Computed values

formula	symmetry	functional	result
Y2FeRh2Ir2B4	Fmmm	r²SCAN	11 component of the elastic stiffness tensor in Voigt notation 449 GPa; 12 component of the elastic stiffness tensor in Voigt notation 101 GPa; 13 component of the elastic stiffness tensor in Voigt notation 111 GPa; 22 component of the elastic stiffness tensor in Voigt notation 294 GPa; 23 component of the elastic stiffness tensor in Voigt notation 154 GPa; 33 component of the elastic stiffness tensor in Voigt notation 418 GPa
TaAmF7	P21/m	r²SCAN	E_hull 0.0 meV/atom; E_coh 5.50 eV per atom; ρ 7.81 g/cm3; spin-orbit-corrected formation energy per atom -3.658 eV per atom